Compound & Symmetry & System & Method & Remark & Surface energy [J/m²] \\
\hline
BaCa & Pm-3m & (310) surface & r2SCAN+rVV10 & - & 0.48 \\
RbAuTe & P63/mmc & (10-12) surface & GGA-PBE & - & 0.24 \\
orthorhombic InSr$_2$N (150) & Cmcm & - & r2SCAN+rVV10 & - & 0.62 \\
tetragonal BeTa$_2$ (101) & I4/mcm & - & r²SCAN & - & 3.05 \\
hexagonal RhCeSb (0001) & P6$_3$/mmc & - & r2SCAN+rVV10 & perhaps lowered by a distortion & 1.34 \\
2H-PbI$_2$ (10$\bar{1}$3) & - & - & rev-vdW-DF2 & - & 0.20 \\
La & P6/mmm & (11-20) surface & GGA-PBE & - & 0.76 \\
cubic PtLu (111) & Pm$\bar{3}$m & - & GGA-PBE & - & 1.29 \\